Computed values

monoclinic Lu2OS2 in #14, at 2.5 GPa by r²SCAN → first-shell Lu bond distance (max.) 2.232 Å, (V − V_0)/V_0 -2.356 %
LaLuCu2O5 in Cm, +1.2% uniaxial strain along [010] by r²SCAN → first-shell Lu bond distance (max.) 2.660 Å, mean transverse normal strain -0.345 %
Lu2NbVO8 in C2, at 4.5 GPa by PBEsol → first-shell Lu bond distance (max.) 2.384 Å, (V − V_0)/V_0 -2.837 %